First-principles data

Formula, Space group, Theory, Result
C14H10CuN4O6S2, P-1, r2SCAN+rVV10, distance between the nearest nitrogen and sulfur atoms 1.70 Å; distance between the nearest copper and oxygen atoms 1.94 Å
rhombohedral lithium hexafluoroarsenate, R-3, r2SCAN, distance between the nearest arsenic and fluorine atoms 1.74 Å; distance between the nearest lithium and fluorine atoms 2.02 Å
La8MgZn2, C2/m, r2SCAN, distance between the nearest lanthanum and zinc atoms 3.17 Å; distance between the nearest lanthanum and magnesium atoms 3.30 Å
orthorhombic Mg₃Rh₂Si₃, Pnma, r2SCAN, distance between the nearest rhodium and silicon atoms 2.34 Å; distance between the nearest magnesium and silicon atoms 2.73 Å